First-principles data

When AsNb3S6 (P63/mcm) is calculated with r²SCAN, the formation energy from the elements is -1.04 eV atom⁻¹.
When Co2Ir5Zn (P-6m2) is calculated with r²SCAN, the formation energy from the elements is -0.01 eV atom⁻¹.
When Au3CuTa8 (Pmmm) is calculated with r²SCAN, the formation energy from the elements is -0.08 eV atom⁻¹.
When Cs2O12TeTiW2 (C2/m) is calculated with HSE, the formation energy from the elements is -2.10 eV atom⁻¹.
In the lab, AsIn (F-43m) shows a formation enthalpy of -58.6 kJ/mol, or -0.304 eV/atom (298 K). When rock-salt AsIn is calculated with r²SCAN, the formation energy from the elements is -0.15 eV atom⁻¹.
We ran r²SCAN on AsHfN (Cmcm) and found that its formation energy from the elements is -1.22 eV atom⁻¹.
When Ag3O4Ta (C2/c) is calculated with r²SCAN, the formation energy from the elements is -1.43 eV atom⁻¹.
We ran r²SCAN on RuSb2Zr5 (I4/mcm) and found that its formation energy from the elements is -0.66 eV atom⁻¹.